DFT results

We ran r²SCAN on HSE06 geometries on a complex of a carbon-on-silicon antisite and silicon-site aluminum (CSi–AlSi) in 3C-SiC in No. 216 (3C polytype, charge 0, spin 1/2, about Cs symmetry, nucleus: C with 1 C at 1.69 Å and 3 Si at 1.92 to 1.93 Å, 2.6 Å from the atom with the most spin) and found that its Voronoi spin population of the atom is 0.054 electrons.
We ran r²SCAN on HSE06 geometries on Sb on Sn's site next to Zn on Sn's site in rutile SnO2 in P42/mnm (charge 0, spin 1/2, about Cs symmetry, nucleus: Sn with 6 O at 2.01 to 2.08 Å, 4.69 Å from the atom with the most spin) and found that its Voronoi spin population of the atom is -0.001 electrons.
When Mn on Zr's site in monoclinic ZrO2 in P21/c (charge -1, spin 2, about C1 symmetry, nucleus: Zr with 7 O at 2.05 to 2.28 Å, 3.13 Å from the atom with the most spin) is calculated with r²SCAN on HSE06 geometries, the Voronoi spin population of the atom is 0.005 electrons.
We ran PBEsol on HSE06 geometries on a complex of hafnium-site zirconium and hafnium-site zirconium (ZrHf–ZrHf) in orthorhombic HfO₂ in No. 29 (charge -1, spin 1/2, about C1 symmetry, nucleus: Hf with 7 O at 2.06 to 2.23 Å, 3.51 Å from the atom with the most spin) (remark: the electron may be partly the host's own) and found that its Voronoi spin population of the atom is 0.019 electrons.